DFT-PBEsol predicts that Pt substituting for Li (2-fold site) in Li3N [P6/mmm] (under +1% of biaxial strain in the (0001) plane, 1 in 24) has a total magnetic moment per cell of 1 μ_B and a maximum local spin moment of 0.383 μ_B. DFT-PBEsol predicts that Cu substituting for Pd in K2PdBr4 [P4/mmm] (16.7% Cu) has a total magnetic moment per cell of 1 μ_B and a maximum local spin moment of 0.421 μ_B. DFT-PBEsol predicts that a neutral yttrium-site vacancy in tetragonal yttrium oxide chloride (YOCl) [P4/nmm] (24-atom host supercell) has a total magnetic moment per cell of 3 μ_B and a maximum local spin moment of 0.387 μ_B. AM05 predicts that sulfur on the bromine site in rock-salt sodium bromide (on 1 of 16 sublattice sites) has a total magnetic moment per cell of 1 μ_B and a maximum local spin moment of 0.453 μ_B. TPSS predicts that a neutral aluminum-site vacancy in rhombohedral Ga3AlP3As [R3m] (32-atom host supercell) (remark: doubtful: the moment doesn't fit the electron count, so bands are partly filled on this k-mesh) has a total magnetic moment per cell of 1.518 μ_B and a maximum local spin moment of 0.207 μ_B. revPBE gives a neutral indium-site vacancy in trigonal InGaP2 [P3m1] (36-atom host supercell) (remark: doubtful) a total magnetic moment per cell of 0.250 μ_B and a maximum local spin moment of 0.042 μ_B. DFT (LDA) gives Ga substituting for Zn in Cs3ZnBr5 [I4/mcm] (1 in 4) a total magnetic moment per cell of 1 μ_B and a maximum local spin moment of 0.311 μ_B. DFT (r2SCAN) predicts that a neutral tellurium-on-antimony antisite defect in cubic Li3SbTe4 [P-43m] (32-atom host supercell) has a total magnetic moment per cell of 1 μ_B and a maximum local spin moment of 0.126 μ_B. PBE+D3(BJ) gives germanium on the gallium site (site 1 of 2) in hexagonal gallium(II) selenide (GaSe) [P-6m2] (on 1 of 16 sublattice sites) (remark: doubtful: the moment doesn't fit the electron count, so bands are partly filled on this k-mesh) a total magnetic moment per cell of 0.740 μ_B and a maximum local spin moment of 0.112 μ_B. DFT-PBEsol predicts that a neutral zinc-site vacancy (next to 4 Te) in monoclinic Zn5SSe2Te2 [Cm] (30-atom host supercell) (remark: doubtful) has a total magnetic moment per cell of 0.221 μ_B and a maximum local spin moment of 0.029 μ_B. DFT (r2SCAN) predicts that a neutral Cs vacancy (6-fold site) in cubic Cs3AlF6 [Fm-3m] (40-atom cell) has a total magnetic moment per cell of 1 μ_B and a maximum local spin moment of 0.103 μ_B. DFT-PBE predicts that indium on the germanium site (4-fold site) in gamma-germanium(IV) nitride [Fd-3m] (on 1 of 12 sublattice sites) (remark: doubtful: the moment doesn't fit the electron count, so bands are partly filled on this k-mesh) has a total magnetic moment per cell of 0.874 μ_B and a maximum local spin moment of 0.085 μ_B.